DFT results

With r²SCAN, we obtain for BaRh2GaGe in I4mm a closest Rh–Ge contact distance of 2.43 Å, a closest Rh–Ga contact distance of 2.46 Å and a closest Ba–Ge contact distance of 3.48 Å.
Calculations on C32H30N4O4 in P-1 with r2SCAN+rVV10 yield a closest H–O contact distance of 0.98 Å, a closest C–H contact distance of 1.08 Å, a closest C–N contact distance of 1.33 Å, a C–C nearest-neighbor distance of 1.38 Å and a closest C–O contact distance of 1.42 Å.